According to r2SCAN, rhombohedral FeCo7 [#166] has a net magnetization of 1.90 μB per atom.